First-principles data

crystal & symmetry & case & theory & remark & result \\
\hline
In$_3$ZnAg$_4$La$_2$ & Amm2 & +2.25% shear strain between [100] and [010] & DFT-HSE06 & doubtful & average DOS within approximately ±0.2 eV of the Fermi level 0.488 states/eV per atom \\
Ru$_3$Hf$_2$Zr & P4/mmm & - & WC & - & average DOS within approximately ±0.2 eV of the Fermi level 0.257 states/eV per atom \\
Ca2ZnGa3Al4 & P-4m2 & - & DFT-r2SCAN & - & average DOS within approximately ±0.2 eV of the Fermi level 0.172 states/eV per atom \\
Hf$_2$S & P6$_3$/mmc & - & HSE03 & doubtful & average DOS within approximately ±0.2 eV of the Fermi level 0.375 states/eV per atom \\
Y$_2$N & R$\bar{3}$m & - & M11-L & - & average DOS within approximately ±0.2 eV of the Fermi level 0.575 states/eV per atom; ⟨v$_F$⟩ 3.907 10⁵ m/s \\
PtBaTe & P$\bar{6}$m2 & - & r²SCAN+rVV10 & - & average DOS within approximately ±0.2 eV of the Fermi level 0.120 states/eV per atom \\
VMoSe3Te & P3m1 & - & PBEsol+SOC & - & average DOS within approximately ±0.2 eV of the Fermi level 0.331 states/eV per atom; maximum local spin moment 0.859 μ_B; largest single-atom μ$_{orb}$ (magnitude) 0.008 μ_B \\
Al$_4$Mn$_3$Fe & P4/mmm & - & SCAN & - & average DOS within approximately ±0.2 eV of the Fermi level 0.600 states/eV per atom; spin polarization ratio near the Fermi energy -24.58 %; maximum local spin moment 2.893 μ_B \\
NiNb & P4/mmm & on the lattice of NbPt & mBEEF & - & average DOS within approximately ±0.2 eV of the Fermi level 0.808 states/eV per atom; ⟨v$_F$⟩ 5.007 10⁵ m/s; spin polarization ratio near the Fermi energy -0.85 %; maximum local spin moment 0.383 μ_B \\
Mo$_2$Ta & Cmcm & on the lattice of WMo2 & SCAN & - & average DOS within approximately ±0.2 eV of the Fermi level 0.465 states/eV per atom \\
GaCuPtMg & F$\bar{4}$3m & - & rVV10+SOC & - & average DOS within approximately ±0.2 eV of the Fermi level 0.319 states/eV per atom; ⟨v$_F$⟩ 9.844 10⁵ m/s \\
BiY$_2$O$_2$ & I4/mmm & -1.2% biaxial strain in the (100) plane & DFT-r2SCAN & - & average DOS within approximately ±0.2 eV of the Fermi level 0.118 states/eV per atom; ΔE vs. the undeformed cell 1.572 meV per atom; average in-plane normal stress (+ tensile, − compressive) -1.207 GPa \\
TaSi$_2$C$_3$ & I$\bar{4}$m2 & - & AM05 & - & average DOS within approximately ±0.2 eV of the Fermi level 0.356 states/eV per atom \\
Al$_4$N$_3$P & P3m1 & at 6 GPa & r²SCAN+rVV10 & - & average DOS within approximately ±0.2 eV of the Fermi level 0.036 states/eV per atom \\
InRhIrTi & I$\bar{4}$m2 & +0.5% biaxial strain in the (001) plane & DFT-HSE06 & - & average DOS within approximately ±0.2 eV of the Fermi level 0.229 states/eV per atom; ⟨v$_F$⟩ 7.776 10⁵ m/s; ΔE vs. the undeformed cell 0.797 meV per atom; average in-plane normal stress (+ tensile, − compressive) 1.566 GPa \\
ScZrN2 & P4/mmm & -1% uniaxial strain along [110] & DFT-HSE06 & - & average DOS within approximately ±0.2 eV of the Fermi level 0.183 states/eV per atom; ⟨v$_F$⟩ 10.53 10⁵ m/s; ΔE vs. the undeformed cell 1.695 meV per atom; uniaxial stress σ (positive in tension) -5.042 GPa \\
AlCuPtTi & F$\bar{4}$3m & on the lattice of TiNiCuAl & DFT (LDA) & - & average DOS within approximately ±0.2 eV of the Fermi level 0.349 states/eV per atom; ⟨v$_F$⟩ 2.491 10⁵ m/s \\
TaTi$_2$ & Cmcm & - & DFT-PBEsol & - & average DOS within approximately ±0.2 eV of the Fermi level 1.279 states/eV per atom \\
Mo2AlSb3 & P-4m2 & on the lattice of Nb2AlSb3 & DFT-HSE06 & - & average DOS within approximately ±0.2 eV of the Fermi level 0.616 states/eV per atom \\
RbPtH2 & Cmcm & - & HSEsol & doubtful: the k-mesh, or the interpolation on it, may be too coarse & average DOS within approximately ±0.2 eV of the Fermi level 0.141 states/eV per atom \\
RuCoNiAl3 & P4mm & +1% biaxial strain in the (110) plane & DFT-HSE06 & - & average DOS within approximately ±0.2 eV of the Fermi level 0.200 states/eV per atom; ΔE vs. the undeformed cell 3.121 meV per atom; average in-plane normal stress (+ tensile, − compressive) 4.027 GPa \\
SnAuCu & I4/mmm & +1.5% biaxial strain in the (001) plane & MS-PBEl & - & average DOS within approximately ±0.2 eV of the Fermi level 0.290 states/eV per atom; average in-plane normal stress (+ tensile, − compressive) 1.500 GPa \\
Heusler InCu$_2$Zr & - & at 8 GPa & TPSS & - & average DOS within approximately ±0.2 eV of the Fermi level 0.313 states/eV per atom; ⟨v$_F$⟩ 7.142 10⁵ m/s \\
Ba2CuAu & R3m & - & MS1 & - & average DOS within approximately ±0.2 eV of the Fermi level 0.691 states/eV per atom; ⟨v$_F$⟩ 3.627 10⁵ m/s \\
Zn$_2$InNi$_2$Ca & P$\bar{3}$m1 & - & HSE03 & - & average DOS within approximately ±0.2 eV of the Fermi level 0.337 states/eV per atom; shear modulus (VRH average) 29.12 GPa; Young's modulus E in the Hill approximation 75.95 GPa; elastic tensor component C$_{11}$ 137.0 GPa; elastic tensor component C$_{12}$ 65.71 GPa; elastic tensor component C$_{13}$ 39.79 GPa \\
Zn$_5$Sr & F$\bar{4}$3m & - & DFT (LDA) & doubtful & average DOS within approximately ±0.2 eV of the Fermi level 0.433 states/eV per atom \\
Ba$_2$SbZnN & P4/mmm & - & BEEF-vdW & - & average DOS within approximately ±0.2 eV of the Fermi level 0.559 states/eV per atom \\
ScGe$_2$ & Cmcm & +2.4% uniaxial strain along [001] & DFT-PBEsol & - & average DOS within approximately ±0.2 eV of the Fermi level 0.376 states/eV per atom; ΔE vs. the undeformed cell 5.052 meV per atom; uniaxial stress σ (positive in tension) 3.734 GPa \\
Nb4CN3 & Amm2 & - & vdW-DF3-opt1 & - & average DOS within approximately ±0.2 eV of the Fermi level 0.396 states/eV per atom \\
PdAu2Sn4 & R-3m & - & r²SCAN+SOC & - & average DOS within approximately ±0.2 eV of the Fermi level 0.401 states/eV per atom \\
tetragonal GeP & I4mm & - & DFT-HSE06 & - & average DOS within approximately ±0.2 eV of the Fermi level 0.174 states/eV per atom; ⟨v$_F$⟩ 17.37 10⁵ m/s \\
Fe$_2$TaZr & P4/mmm & - & rSCAN & - & average DOS within approximately ±0.2 eV of the Fermi level 0.676 states/eV per atom; ⟨v$_F$⟩ 4.008 10⁵ m/s; spin polarization ratio near the Fermi energy 26.18 %; maximum local spin moment 1.397 μ_B \\